## MoPt2-type Pt2V, (001) surface plane, 12.6 Å film
GGA-PBE results
⟨dNN⟩: 2.703 Å
extent of the slab's atomic coordinates along the surface normal: 11.07 Å
shortest nearest-neighbor distance: 2.691 Å

## rock-salt NaCl in Fm-3m, (110) surface plane, 10.1 Å film
PBE+rVV10L results
remark: doubtful: it includes the strain energy of another functional's geometry
specific surface energy: 0.4 J/m²
observed: NaCl (Fm-3m): surface energy = 0.3 J/m² (experimental)